Computed values

| crystal | case | functional | remark | segregation energy from the same sort of site in bulk CoSi2 (negative if bound) (most stable site) [eV] |
|---|---|---|---|---|
| Σ11 (113) symmetric tilt grain boundary about the [1-10] axis in fluorite CoSi2, with Mo substituting for Co | 1.07 solute atoms per nm² | DFT (r2SCAN) | not checked against measurements | -1.75 |